formula	symmetry	case	theory	defect formation energy [eV]
Ga₄Al₄N₇P	Cm, no. 8	neutral N vacancy defect (site 2 of 7), supercell size: 32 atoms, reference: pure elements	GGA-PBEsol	3.79